First-principles data

CH3CH(CH3)O adsorbed on Rh(111) was studied in rev-vdW-DF2, where its shortest bond from adsorbate O to surface Rh equals 2.12 Å, its C-C bond length within the adsorbate equals 1.52 Å and its C-O bond length within the adsorbate equals 1.46 Å.